Computed values

Compound	Space group	Functional	Remark	Formation energy [eV per atom]	experiment
AlB2-type tantalum diboride	-	GGA-PBEsol	-	-0.70	formation enthalpy -50.2 kcal/mol
Sr3Mo2Se7	I4/mmm, No. 139	HSE	doubtful: it includes the strain energy of another functional's geometry	-1.08	-
FeCu3Ni3	R3m, No. 160	GGA-PBEsol	-	0.03	-
In6AlP5Sb2	R3m, No. 160	GAM	doubtful: it includes the strain energy of another functional's geometry	0.06	-
NbPtCu4	F-43m, No. 216	LDA	doubtful: it includes the strain energy of another functional's geometry	-0.18	-
Cs8SeSTe2	P2/m, No. 10	HSE	-	-1.13	-
Zn3In2Se6	R3, No. 146	GGA-PBEsol	-	-0.58	-
Ta4Ni3	P6/mmm, No. 191	RPA@r²SCAN	-	-0.19	-